{"compound": "monoclinic ZrO2", "space_group": "P21/c", "system": "Cl on O's site next to interstitial F, charge -1, spin 1/2, on the O site with 3 Zr at a mean 2.09 Å, about C1 symmetry, nucleus: Zr with 7 O at 2.05 to 2.28 Å, 5.63 Å from the atom with the most spin", "method": "DFT-HSE06", "remark": "not checked against measurements", "quadrupole interaction constant eQV_zz/h for zirconium-91 [MHz]": -23.7, "η_EFG": 0.15}
{"compound": "ordered Hf0.5Zr0.5O2", "space_group": "Pc, No. 7", "system": "complex of an aluminum atom occupying a hafnium lattice site and a hydrogen interstitial defect, polar orthorhombic phase, Hf and Zr in alternate (001) planes, charge -1, spin 1/2, about C1 symmetry, nucleus: Zr with 7 O at 2.04 to 2.31 Å, 3.55 Å from the atom with the most spin", "method": "DD-PBE0 on HSE06 geometries", "remark": "not checked against measurements; this charge is never the stable one", "quadrupole interaction constant eQV_zz/h for zirconium-91 [MHz]": 21.6}